DFT results

Sc$_2$AgSi$_2$ (211) (P4/mbm) / DFT (r2SCAN) / workfunction: 4.0 eV
W$_5$Ge$_3$ (321) (I4/mcm) / DFT (r2SCAN) / workfunction: 4.5 eV
Pd$_5$Al$_3$ (112) (I4/mmm) / DFT (r2SCAN) / workfunction: 4.6 eV
HfTaAl$_6$ (112) (P4/mmm) / DFT (r2SCAN) / workfunction: 4.1 eV
Hf3OsCu2 (P-3m1), (10-11) surface / DFT (PBEsol) / workfunction: 3.6 eV
Rh3Cd2Sn (Cmmm), (151) surface / DFT (r2SCAN) / workfunction: 4.4 eV
Ti$_2$TcIr (331) (Fm$\bar{3}$m) / r2SCAN+rVV10 / workfunction: 4.2 eV
Sc2Ta3Ge4 (Pnma), (101) surface / DFT (r2SCAN) / workfunction: 4.0 eV
CsCl-type CaPd (110) (Pm$\bar{3}$m) / DFT (r2SCAN) / workfunction: 3.1 eV
hexagonal Ni$_3$N (20$\bar{2}$1), ISPIN = 1 / DFT (r2SCAN) / workfunction: 4.7 eV
Sc$_5$VRu$_6$ (132) (Cmmm) / DFT (r2SCAN) / workfunction: 4.1 eV
YMg$_{10}$Ag$_2$ (021) (Fmmm) / DFT (r2SCAN) / workfunction: 3.7 eV
WOs$_3$ (10$\bar{1}$3) (P6$_3$/mmc) / DFT (r2SCAN) / workfunction: 4.7 eV
AgGa (100) (Pnma) / RPBE / workfunction: 4.0 eV
ZrCoGe (Pnma), (201) surface / DFT (r2SCAN) / workfunction: 3.9 eV
LiRh$_2$Ge (111) (Fm$\bar{3}$m) / DFT (r2SCAN) / workfunction: 3.4 eV
Cr$_3$Si$_4$ (112) (I4/mmm), ISPIN = 1 / DFT (r2SCAN) / workfunction: 4.2 eV
Sr3Ag2 (R-3), (10-10) surface / DFT (r2SCAN) / workfunction: 2.7 eV
La$_3$Ru$_8$B$_6$ (011) (Fmmm) / DFT (r2SCAN) / workfunction: 3.5 eV
Mn$_2$VGe (210) (Fm$\bar{3}$m) / DFT (r2SCAN) / workfunction: 4.0 eV
Ti5Sn3 (P63/mcm), (0001) surface / DFT (r2SCAN) / workfunction: 3.6 eV
ScNi$_4$Zn (100) (F$\bar{4}$3m), ISPIN = 1 / RPBE / workfunction: 4.4 eV
Ti$_5$N$_4$ (310) (I4/m) / DFT (r2SCAN) / workfunction: 3.0 eV
MgNiIn (012) (Fddd), ISPIN = 1 / DFT (PBEsol) / workfunction: 3.9 eV
bilayer ruthenate Ca$_3$Ru$_2$O$_7$ (100) / DFT (r2SCAN) / workfunction: 2.6 eV
Nd$_5$Se$_4$ (0001) (R$\bar{3}$m) / DFT (r2SCAN) / workfunction: 3.2 eV
Zr$_2$N (221) (P4$_2$/mnm) / r2SCAN+rVV10 / workfunction: 3.2 eV
TiW$_3$ (010) (Immm) / DFT (r2SCAN) / workfunction: 4.8 eV
Ta$_8$Au (301) (I4/mmm) / DFT (r2SCAN) / workfunction: 4.7 eV
TiCu$_3$ (111) (Pm$\bar{3}$m) / r2SCAN+rVV10 / workfunction: 4.4 eV
LiSn$_2$Se$_3$ (103) (Immm) / r2SCAN+rVV10 / workfunction: 4.7 eV
Zr2TcCo (Fm-3m), (211) surface / DFT (r2SCAN) / workfunction: 3.5 eV